r2SCAN meta-GGA gives K3P4N6F4(PF6) [R-3] a magnetic moment of 0.00 μB per atom.
a switching path (energies and Berry phases in r²SCAN+rVV10) predicts that PbGe2Se3 [Ama2] has an ideal switching field of 3.4 MV/cm.
r²SCAN+rVV10 gives RbSnF3 [Pmmn] a density of 4.19 g/cm³, an energy above competing phases of 17 meV/atom and a cohesive energy of 4.12 eV/atom.
r²SCAN, averaged at 300 K gives Pb2HfO4 [P21/c] a mean hole mass of 1.85 mₑ.
r2SCAN meta-GGA predicts that hexagonal La2O3 [P-3m1] has a density of 6.59 g/cm³, an energy above competing phases of -448 meV/atom and a cohesive energy of 6.96 eV/atom. Experimentally, La2O3 (P-3m1) has a density of 6.57 g/cm³ (hexagonal, theoretical density) and a cohesive energy of 7.0141 eV per atom (0 K).
r²SCAN+rVV10 gives ScRuP [Pnma] a frequency of ⁴⁵Sc's highest NQR line of 1.97 MHz.
a learned potential, harmonic, on a structure that the potential relaxed and DFT didn't gives YNiH3 [Cmcm] (element: Ni) a lowest optical phonon at Γ (negative if imaginary) by a learned potential of 110 cm⁻¹, a highest phonon at Γ without the LO shift by a learned potential of 1468 cm⁻¹, a lowest phonon among the waves that double the cell (negative if imaginary) by a learned potential of 57 cm⁻¹, a most imaginary phonon (negative, or 0 if there is none) by a learned potential of 0 cm⁻¹, a top of the phonon spectrum by a learned potential of 1468 cm⁻¹ and a mean phonon frequency by a learned potential of 704 cm⁻¹.
r2SCAN meta-GGA predicts that Na8Pd3As [P3m1] (no spin) has a volume of 27.7 Å³ per atom.